Calculated properties

We ran PBE+D3(BJ) on NaInBr₄ (P3m1, #156) (ε_[11-20] = -1%, uniaxial) (remark: doubtful: the gap is so narrow that the bands may be crossed or inverted) and found that its computed band gap is 0.10 eV. We ran MACE-MPA-0 (machine-learned potential) on ordered In₀.₇₅Ga₀.₂₅As (Cm, #8) and found that its formation energy is -0.26 eV/atom. When CoCuAl2 (Cmmm) is calculated with LDA, the lattice constant a is 4.916 Å, the lattice constant b is 8.389 Å, the lattice constant c is 7.943 Å, the density is 5.367 g/cm³ and the mean distance to the nearest neighbour is 2.415 Å. When Ru₃Ir (Pmm2, #25) (+0.75% equibiaxial strain in (010)) is calculated with r²SCAN, the longest distance from Ir to its first shell of neighbours is 2.739 Å and the strain normal to the (010) plane is -0.402 %.